Computed values

r2SCAN meta-GGA gives H segregated at the Σ9 (221)[1-10] symmetric tilt grain boundary in fcc Rh (one solute atom per 0.87 nm²) (remark: this method missed its lab check) a minimum segregation energy over all sites, relative to an interstitial site in bulk Rh (negative if bound) of -0.34 eV.

RPBE gives H at the coincidence interface of Rh(111) with bcc Ta(110) (one solute atom per 0.75 nm², matched at 6:5 surface cells, rotated by 19.5°, Ta strained by -0.4% and -2.4%) (remark: not checked against measurements; an idealized interface, with no sites tried inside the Ta) a minimum segregation energy over all sites, relative to an interstitial site in bulk Rh (negative if bound) of -0.11 eV.